First-principles data

formula, case, functional, remark, "average adsorption energy per N atom relative to NH₃(g) − 3/2 H₂(g), negative if exothermic [eV]"
layer of atomic N on the Si/Ti-terminated C54-TiSi2(131) surface, "axes a < b < c, 9.5 N atoms/nm²", BEEF-vdW on rescaled rev-vdW-DF2 geometries, "the same calculation in rev-vdW-DF2 missed its lab check on pure metals; the layer reconstructs the surface, and other reconstructions may be lower", -0.17
layer of atomic N on the ferromagnetic Co(0001) surface, 10.5 N atoms/nm², rev-vdW-DF2, this method missed its lab check on pure metals, 0.74